Calculated properties

r2SCAN+rVV10 predicts that a substrate-free ZrO$_2$ film with a thickness of 6 cation layers, cut parallel to the (010) plane of the polar Pca21 crystal (polar c axis, 2×1 lateral cell of 54 Å², no passivation, 1 substitutional Ge on Zr in the central layers) (remark: not checked against measurements) has a solution energy (taking up rutile GeO2 and giving off monoclinic ZrO2) of 0.278 eV per Ge and a magnitude of the change on doping in the vacuum-level step of 0.19 eV.